{"compound": "interstitial C at the coincidence interface of CoAl(110) with Si-terminated 3C-SiC(111)", "system": "one solute atom per 0.90 nm², matched at 8:11 surface cells, rotated by 12.4°, SiC strained by 3.1% and -3.3%", "method": "RPBE", "remark": "not checked against measurements; an idealized interface, with no sites tried inside the SiC; the host has moments that may be an artifact; the interface was relaxed in a higher electronic state", "segregation energy from an interstitial site in bulk CoAl (negative if bound) (most stable site) [eV]": -2.14}